Calculated properties

r²SCAN predicts that Nb3V8Mo in P3m1 has a lattice constant a of 5.051 Å and a lattice constant c of 8.059 Å.
HISS predicts that a titanium substitutional on ruthenium (Ti_Ru) in CuRuO4 in Pnc2, orthorhombic (1 out of 4) (remark: doubtful: the cells may be in different spin or electronic states, so their differences needn't come from the stated change) has a net spin moment of the cell of 2 μB.
r²SCAN gives a (0001) film of Fe2Co2Ge (about 12 Å thick (on the ordered crystal's own axes)) a density of states within about 0.2 eV of the Fermi level of 0.429 states/eV per atom, a spin polarisation near the Fermi level of -16.42 % and a largest spin moment on one atom of 3.163 μB.
HSEsol predicts that ZnAgSc4(110) surface in P4/mmm, tetragonal (d_slab = 6.9 Å) (remark: doubtful: the differences between the cells may be largely numerical noise or rounding) has a work function of 3.2 eV.